Computed values

Crystal & System & Method & Remark & Result \\
\hline
the reaction Ru(EtCp)(dmpd)* → Ru(EtCp)* + dmpd* on Ru(10-15) precovered with 5.9 O per nm² & 1.69 nm² cell, dmpd: 2,4-dimethylpentadienyl & harmonic transition-state theory on RPBE//rev-vdW-DF2 & the barrier may be far too high, as the path may not begin at the reactant's lowest pose; the layer rearranges into a higher form than its reference, and a lower one may exist; the search may have missed a lower arrangement of the layer; may be too fast, as any rise to the separated fragments isn't counted & log10 of the reaction probability per collision from the gas (300 °C, if the layer doesn't block it) -9.9 \\
MoO$_{2}$Cl$_{2}$(a) → MoO$_{2}$Cl(a) + Cl(a) on the Mo(110) surface with a preadsorbed aluminum density of 14.3 atoms/nm² & slab cell with a surface area of 1.12 nm² & harmonic transition-state theory on r²SCAN+rVV10//rev-vdW-DF2 & the same calculation in rev-vdW-DF2 missed its lab check on clean surfaces' barriers; may be too fast, as any rise to the separated fragments isn't counted & log10 of the reaction probability per collision from the gas (300 °C) 0.0 \\
reaction CH3OH* → CH3* + OH* on Ir(111) precovered with 1.9 hfac per nm² & 1.61 nm² cell, hfac: hexafluoroacetylacetonate & harmonic transition-state theory on RPBE//rev-vdW-DF2 & - & log10 of the reaction probability per collision from the gas (300 °C, if the layer doesn't block it) -26.4 \\
RhCl(CO)$_{2}$(a) → Rh(CO)$_{2}$(a) + Cl(a) on the Rh(211) surface with a preadsorbed silicon density of 3.7 atoms/nm² & slab cell with a surface area of 1.07 nm² & harmonic transition-state theory on RPBE//rev-vdW-DF2 & no saddle, as the path falls straight to the products; may be too fast, as any rise to the separated fragments isn't counted & log10 of the reaction probability per collision from the gas (300 °C) 0.0 \\